Computed values

PBEsol run on hexagonal Cu2Ba2PSb (space group P-6m2), +2% biaxial strain in the (0001) plane, other dimensions held finished: ⟨d_NN⟩ = 2.833 Å, shortest Ba nearest-neighbour distance = 3.379 Å, largest Ba–ligand distance in the first coordination shell = 3.571 Å
PBEsol run on orthorhombic NbFeO4 (space group Cmcm), on the lattice of FeVO4 finished: ⟨d_NN⟩ = 1.846 Å, mean distance d_avg of the 4 nearest atoms from the Nb site = 1.846 Å
LDA run on tetragonal NbTiPb2O6 (space group P4/mmm), on the lattice of Pb2TiVO6 finished: ⟨d_NN⟩ = 2.061 Å, mean distance d_avg of the 6 nearest atoms from the Nb site = 1.931 Å
PBE run on rhombohedral In3BiO6 (space group R3), +3% uniaxial strain along [11-20], other dimensions held finished: ⟨d_NN⟩ = 2.208 Å, shortest In nearest-neighbour distance = 2.163 Å, largest In–ligand distance in the first coordination shell = 2.360 Å